Computed values

a mean-field microkinetic model on RPBE//rev-vdW-DF2 (worse than guessing on published processes) gives thermal ALD of Ru on Ru(0001) from Ru(CH3)Cp(CO)2, then CH3OH (doses: 10 Pa for 2 s then 100 Pa for 10 s, with 5 s purges) (remark: this model missed its lab check; the model has no sink for the precursor's carbon, so any that stays limits growth; no growth of Ru, with solid C favoured; that may be false, as this functional puts deposition too far uphill) a net Ru gain per ALD cycle at a substrate temperature of 200 °C of 0.00 atoms/nm², a net Ru gain per ALD cycle at a substrate temperature of 300 °C of 0.00 atoms/nm² and a net Ru gain per ALD cycle at a substrate temperature of 400 °C of 0.00 atoms/nm².
a mean-field microkinetic model on rev-vdW-DF2 (worse than guessing on published processes) gives thermal ALD of RuSi on Ru/Si-terminated CsCl-type RuSi(110) from Ru(acac)2(CO)2, then Si3H8 (doses: 10 Pa for 2 s then 100 Pa for 10 s, with 5 s purges, acac: acetylacetonate) (remark: this model missed its lab check; the model has no sink for the precursor's carbon, so any that stays limits growth; saturation is unsure, as dense layers rebuild the surface; no growth of RuSi, with solid SiO2 favoured; that may be false, as this functional puts deposition too far uphill) a net Ru gain per ALD cycle at a substrate temperature of 100 °C of 0.00 atoms/nm², a net Si gain per ALD cycle at a substrate temperature of 100 °C of 0.00 atoms/nm², a net Ru gain per ALD cycle at a substrate temperature of 200 °C of 0.00 atoms/nm², a net Si gain per ALD cycle at a substrate temperature of 200 °C of 0.00 atoms/nm², a net Ru gain per ALD cycle at a substrate temperature of 300 °C of 0.00 atoms/nm² and a net Si gain per ALD cycle at a substrate temperature of 300 °C of 0.00 atoms/nm².